DFT results

Formula & Symmetry & Method & Result \\
\hline
tetragonal CrFeO$_4$ & I4$_1$md, tetragonal & r2SCAN+U & total magnetic moment per atom 1.00 μB/atom \\
La2Y2MnFe3O12 & P21/c & hybrid DFT (HSE06) & computed VBM–CBM gap 1.88 eV \\